Computed values

When lithium substituting for zinc in wurtz-stannite ZnAg2SiS4 is calculated with r2SCAN with HSE06 band edges (remark: further charges may be stable), the unpaired electron count at charge 0 is 1 and the unpaired electron count at charge -1 is 0.00. When C on N's site in BaSi6ON8 (Imm2) (site 4d at 0 0.31 0.81, in the growth that favours it most) is calculated with r2SCAN with HSE06 band edges (remark: further charges may be stable), the defect formation energy E^f for a mid-gap Fermi level is 0.90 eV. When a CrScF6(100) slab (#225) (terminated by F over ScCrF4) is calculated with r2SCAN+U, the out-of-plane displacement of outer fluorine atoms (positive away from the slab centre) is 0.01 Å. When an oxygen vacancy in Ti4Bi2O11 (#12) (site 4i at 0.06 0 0.67) is calculated with DFT-HSE06 (remark: further charges may be stable; By its imaginary polar vibration the perfect crystal would distort at 0 K, and these numbers are for the undistorted form), the (0/2+) charge transition level above the VBM is 2.97 eV and the (0/2+) charge transition level below the CBM is 0.56 eV. When a GaCoHf(11-20) slab (#189) (terminated by half a layer of Ga over 2 Ga) is calculated with DFT-r2SCAN, the E_vac − E_F is 4.3 eV. When a nitrogen self-interstitial in w-BN (#186) (in the growth that favours it most) is calculated with r2SCAN with HSE06 band edges, the E_f(q = +1, E_F = E_VBM) is 8.42 eV, the E_f(q = 0, E_F = E_VBM) is 9.89 eV and the E_f(q = -1, E_F = E_VBM) is 12.89 eV. When a tellurium vacancy in GaAgTeS (#24) (in the growth that favours it most) is calculated with r2SCAN+rVV10 with HSE06 band edges (remark: further charges may be stable), the E_f(q = +2, E_F = E_VBM) is 1.26 eV, the E_f(q = +1, E_F = E_VBM) is 2.21 eV, the E_f(q = 0, E_F = E_VBM) is 1.88 eV, the E_f(q = -1, E_F = E_VBM) is 2.99 eV and the E_f(q = -2, E_F = E_VBM) is 3.96 eV. We ran DFT-r2SCAN on a neutral platinum vacancy in Pt2ErSi2 (#129) (site 2a at 0.75 0.25 0, Pt-rich) and found that its defect formation energy is 1.8 eV. When Au vacancy in K3Au3Sb2 (R-3m) (in the growth that favours it most) is calculated with r2SCAN+rVV10 with HSE06 band edges, the E_f(q = +3, E_F = E_VBM) is 0.95 eV, the E_f(q = +2, E_F = E_VBM) is 0.55 eV, the E_f(q = +1, E_F = E_VBM) is 0.30 eV, the E_f(q = 0, E_F = E_VBM) is 0.90 eV and the E_f(q = -1, E_F = E_VBM) is 1.62 eV. We ran r2SCAN with HSE06 band edges on hydrogen in an interstitial position in Cd4OS3 (#31) (in the growth that favours it most) and found that its E_f(q = +1, E_F = E_VBM) is -0.74 eV and its E_f(q = 0, E_F = E_VBM) is 1.00 eV. When a BeCdS2(010) slab (#26) (terminated by S over Be, from the bulk band edges) is calculated with DFT-r2SCAN, the electron affinity is 3.9 eV. We ran r2SCAN+rVV10 on SrSHCl (#12) and found that its electron affinity (EA) of a single layer is 1.35 eV, its monolayer thickness between outermost atomic centers is 5.40 Å, its interlayer spacing in the crystal is 5.76 Å and its closest atomic contact between neighboring layers is 2.30 Å.